First-principles data

Cs2ZnSnI6 in P4/m by HSE06@PBE → calculated minimum vertical band gap 1.893 eV
MgCd2ZnS4 in P3m1, +2% uniaxial strain along [1-100], other dimensions held by PET-OMat-S (machine-learned potential) → E_strained − E_unstrained 2.396 meV/atom, σ_uniaxial (tensile > 0) 1.587 GPa
Cd7Sb in P4/mmm by DFT-r2SCAN → average volume per atom 23 Å³ per atom
fcc Cu by EAM (force field) → bulk modulus B0 139 GPa [experiment: bulk modulus = 137.8 GPa]
AlBNP in Amm2 by PET-MAD-S 1.6 (machine-learned potential) (remark: doubtful: it includes the strain energy of another functional's geometry) → formation energy -0.2 eV/atom
Zr3Se5Te in P3m1 by r²SCAN+D3(BJ) (remark: doubtful) → electronic density of states near the Fermi level (within about 0.2 eV) 0.091 states/eV per atom
Li2TaNbO6 in C2, +3.6% uniaxial strain along [010] by DFT-PBE → calculated VBM–CBM gap 3.7 eV
SnZn3S4 in P4/mmm by WC → electronic density of states near the Fermi level (within about 0.2 eV) 0.167 states/eV per atom
Cr6RuRhN2 in P4/mmm by DFT-PBE → electronic density of states near the Fermi level (within about 0.2 eV) 1.320 states/eV per atom
ScMo2Cr in P2/m by DFT-PBEsol → electronic density of states near the Fermi level (within about 0.2 eV) 1.066 states/eV per atom, mean Fermi velocity ⟨vF⟩ 3.516 10⁵ m/s
Ir4GeSi in P-6m2, at 2.5 GPa by DFT-PBEsol → unit-cell edge length a 4.187 Å, cell length c 5.449 Å, mass density 17.46 g cm⁻³, average distance from each atom to its closest neighbor 2.505 Å, mean radius of the first coordination shell around the iridium site 2.706 Å
glaserite-type K3NaSe2O8 in P-3m1, -1.5% uniaxial strain along [1-100] by DFT-r2SCAN → mean strain normal to the load axis 0.352 %
GaAl6Sb7 in R3m by MACE-MPA-0+D3(BJ) (machine-learned potential) (remark: without LO-TO splitting) → highest Γ-point phonon frequency 299 1/cm
PbSnTe2 in Pmma, -1% biaxial strain in the (001) plane by DFT-r2SCAN → distance from Sn to its farthest first-shell neighbor 3.215 Å, (001) out-of-plane strain 1.196 %
WNbCrN3 in R32 by SevenNet-l3i5 (machine-learned potential) (remark: without LO-TO splitting) → highest Γ-point phonon frequency 565 1/cm
10H-ZnS, -1.6% biaxial strain in the (10-10) plane by DFT-PBEsol → E_strained − E_unstrained 4.761 meV/atom, average in-plane normal stress (+ tensile, − compressive) -2.253 GPa